MoS2Se2V (P-6m2), at 3 GPa; DFT (PBE); density of states within about 0.2 eV of the Fermi energy 0.274 states/eV per atom; spin polarization ratio near the Fermi energy -9.79 %; largest local spin magnetic moment μ_spin 0.707 μB
GeN2OSi (P21), +2% biaxial strain in the (100) plane; PBE0@PBE; calculated lowest direct band-gap energy E_dir 5.618 eV
CrLiO2 (C2/m); DFT (PBEsol); ΔHf -2.14 eV per atom
Bi2MgO6Ti (R3), -0.8% biaxial strain in the (0001) plane; DFT-LDA; strain energy per atom 1.779 meV atom⁻¹; avg. in-plane stress (+ = tension) -2.682 GPa
CdO2Zn (P3m1), +1% uniaxial strain along [0001]; PET-OMat-S+D3(BJ) (machine-learned potential); strain energy per atom 0.584 meV atom⁻¹; uniaxial stress σ (positive in tension) 1.303 GPa
Li9NP2 (R-3m), +3% biaxial strain in the (10-10) plane; DFT (PBEsol) (remark: doubtful); mean electronic dielectric constant ε∞ 5.739; isotropically averaged refractive index n(λ → ∞) 2.396
ilmenite CdSnO3 (R-3), on the lattice of CaSnO3; DFT (PBEsol) (remark: doubtful); directional harmonic mean hole mass ⟨1/mh*⟩⁻¹ 2.523 m_0
Fe2N3 (P-3m1); DFT (PBEsol); ΔHf 0.08 eV per atom